First-principles data

| Crystal | Space group | System | Method | Result |
|---|---|---|---|---|
| Cs$_{2}$PoCl$_{2}$Br$_{4}$ (1 0 1) | I4/mmm | 12.5 Å film | PBEsol | specific surface energy 0.05 J m⁻² |
| BiRaO$_{2}$I | Cmcm | Se substituting for I (Se$_\text{I}$), 1 in 8 | r2SCAN | computed largest gap near E$_{F}$ 2.408 eV; computed electronic gap between occupied and empty levels 0.690 eV |